| Crystal | System | Method | Remark | Result |
|---|---|---|---|---|
| gaseous MoCp2(NH2)2 | name: diamidobis(cyclopentadienyl)molybdenum | binary-encounter-Bethe (BEB) theory on G0W0 levels//ωB97X-D3(BJ) | not checked against measurements | maximum total EI cross section 38.6 Å²; electron energy at which the ionization cross section peaks 70 eV |
| gaseous nBuSH | name: 1-butanethiol | binary-encounter-Bethe (BEB) theory on G0W0 levels//ωB97X-D3(BJ) | this method missed its lab check | maximum total EI cross section 16.1 Å² |
| gaseous CClI2 | name: chlorodiiodomethyl radical | binary-encounter-Bethe (BEB) theory on G0W0 levels//ωB97X-D3(BJ) | this method missed its lab check | maximum total EI cross section 16.3 Å² |
| gaseous MgI(NH2) | name: amidoiodomagnesium | binary-encounter-Bethe (BEB) theory on G0W0 levels//ωB97X-D3(BJ) | this method missed its lab check | maximum total EI cross section 11.5 Å² |
| gaseous Mg(NH2)(NEt2) | name: amido(diethylamido)magnesium | binary-encounter-Bethe (BEB) theory on Hartree-Fock orbitals with an ωB97M-V threshold | this method missed its lab check | maximum total EI cross section 18.7 Å² |
| gaseous SiCl3(OH) | name: trichloro(hydroxy)silane | binary-encounter-Bethe (BEB) theory on G0W0 levels//ωB97X-D3(BJ) | this method missed its lab check | maximum total EI cross section 14.1 Å² |
| gaseous Si(OMe)2(OiPr) | name: isopropoxodimethoxosilicon | binary-encounter-Bethe (BEB) theory on Hartree-Fock orbitals with an ωB97M-V threshold | this method missed its lab check | maximum total EI cross section 20.2 Å² |
| gaseous SiClBrI | name: bromochloroiodosilyl radical | binary-encounter-Bethe (BEB) theory on G0W0 levels//ωB97X-D3(BJ) | this method missed its lab check | maximum total EI cross section 16.3 Å² |